Computed values

Compound, Case, Method, Remark, Chemical shift of the O K absorption edge onset vs. the same atom with the defect absent [eV], E_centroid(with defect) − E_centroid(without defect) for the same atom's O K-edge absorption [eV]
amorphous In-Ga-Zn oxide (In:Ga:Zn = 1:4:1), "O atom (neighbours Ga at 1.92 Å (which has 4 O), Zn at 1.95 Å (4 O), Ga at 2.00 Å (5 O), Ga at 2.01 Å (4 O); 2.87 Å from the defect) at an O vacancy (charge 0; the missing O was bonded to 2 Ga; nearest metals Ga at 1.7 Å, Ga at 1.7 Å, Zn at 2.7 Å, Ga at 2.9 Å and Zn at 3.1 Å)", LAK with a full core hole on r2SCAN geometries, such values missed their lab check; a learned potential made the glass, -0.16, 0.09
amorphous In-Ga-Zn oxide (In:Ga:Zn = 2:3:1), "O atom (neighbours Ga at 1.91 Å (which has 4 O), Zn at 2.08 Å (4 O), In at 2.25 Å (5 O), In at 2.31 Å (5 O); 2.26 Å from the defect) at an O vacancy (charge +2; the missing O was bonded to 1 In and 2 Ga; nearest metals In at 2.2 Å, Ga at 2.2 Å, Ga at 2.3 Å, In at 3.4 Å and Zn at 3.4 Å)", r2SCAN with a full core hole, such values missed their lab check; a learned potential made the glass, 0.23, -0.57